formula	system	functional	remark	E(+7/+5) − EV, with EV of amorphous In₂O₃ [eV]	E(+5/+4) − EV, with EV of amorphous In₂O₃ [eV]
substitutional C on an O site with added H near the amorphous HfO₂/amorphous In₂O₃ interface	a-In₂O₃ side of interface 1, d = 6.4 Å	HISS	one site in one model; one charge is only metastable; includes a wider rearrangement of the stack; an unsure charge correction; the same calculation in HSE06 missed its lab check	3.80	7.65